HISS predicts that an Os substitutional on Al in corundum (Al2O3) (net spin 2 μB at charge +3 and 3 μB at charge +2) (remark: such values missed their lab check) has a full width at half maximum of the emission band at 0 K for electron capture at charge +3 of 0.77 eV. r2SCAN meta-GGA gives the Nb-vacancy pair (Nb_Hf–V_O) in baddeleyite-type HfO2 (on the O site with 4 Hf neighbours at a mean 2.20 Å, net spin 2 μB at charge -1 and 1 μB at charge -2) (remark: the host also self-traps holes; such values missed their lab check) an emission FWHM at 0 K for hole capture in charge state -2 of 0.46 eV. HISS predicts that interstitial Au in β-Si3N4 in P63/m (net spin 1 μB at charge 0 and 0 μB at charge -1) (remark: such values missed their lab check) has a full width at half maximum of the emission band at 0 K for electron capture at charge 0 of 0.62 eV and an emission FWHM at 0 K for hole capture in charge state -1 of 0.61 eV. HSE06 hybrid DFT gives the Au-Te pair (Au_Si–Te_Si) in Si (net spin 2 μB at charge +1 and 1 μB at charge 0) (remark: the spin is unsure; such values missed their lab check) a full width at half maximum of the emission band at 0 K for electron capture at charge +1 of 0.11 eV and an emission FWHM at 0 K for hole capture in charge state 0 of 0.11 eV. HISS predicts that a Pd substitutional on Si in 4H-SiC (on the hexagonal site of Si, net spin 1 μB at charge +1 and 2 μB at charge 0) (remark: such values missed their lab check) has a full width at half maximum of the emission band at 0 K for electron capture at charge +1 of 0.37 eV and an emission FWHM at 0 K for hole capture in charge state 0 of 0.35 eV. DD-r2SCAN gives Te on O's site in beta-Ga2O3 in C2/m (on the O site with 3 Ga neighbours at a mean 1.91 Å, net spin 1 μB at charge +3 and 0 μB at charge +2) (remark: one charge is never the lowest (negative U); such values missed their lab check) a full width at half maximum of the emission band at 0 K for electron capture at charge +3 of 0.48 eV. DD-r2SCAN predicts that interstitial F next to interstitial H in α-quartz SiO2 in P3221 (net spin 1 μB at charge -1 and 0 μB at charge -2) (remark: one charge is never the lowest (negative U); the pair isn't bound at some charges; such values missed their lab check) has an emission FWHM at 0 K for hole capture in charge state -2 of 0.72 eV. HSE06 hybrid DFT gives a P substitutional on O in InGaZnO4 in P2/m, No. 10 (with its cations ordered, on the O site with 2 Ga + 2 Zn neighbours at a mean 2.03 Å, net spin 1 μB at charge +2 and 0 μB at charge +1) (remark: one charge is never the lowest (negative U); such values missed their lab check) a full width at half maximum of the emission band at 0 K for electron capture at charge +2 of 0.46 eV. HISS gives Re on Ge's site in diamond-cubic Ge in Fd-3m (net spin 1 μB at charge 0 and 0 μB at charge -1) (remark: such values missed their lab check) a full width at half maximum of the emission band at 0 K for electron capture at charge 0 of 0.08 eV and an emission FWHM at 0 K for hole capture in charge state -1 of 0.08 eV.